PBE+D3(BJ) predicts that rocksalt LaAs ((001) biaxial strain, ε = -2.4%) has an E_strain of 21.30 meV atom⁻¹ and a ⟨σ∥⟩ (tension positive) of -5.245 GPa.
PET-OMAD-S (machine-learned potential) predicts that Hf2NbMoN4 (space group P-6m2, No. 187) (+1% biaxial strain in (0001), no Poisson relaxation) has an E_strain of 4.127 meV atom⁻¹ and a ⟨σ∥⟩ (tension positive) of 6.036 GPa.